Task: estimate the PBEsol on HSE06 geometries result for the vacancy-Sc pair (V_Mg–Sc_Mg) in magnesium oxide (charge +2, spin 3/2, about C2v symmetry, nucleus: Mg with 6 O at 2.01 to 2.24 Å, 2.24 Å from the atom with the most spin, mean of 2 alike).
Answer: CQ(²⁵Mg) 2.41 MHz and net unpaired spin inside the atomic Voronoi polyhedron 0.005 electrons